DFT results

Within r2SCAN+rVV10, LiRa2AlS4 (space group P21/m) is found to have an E_f of -1.94 eV per atom.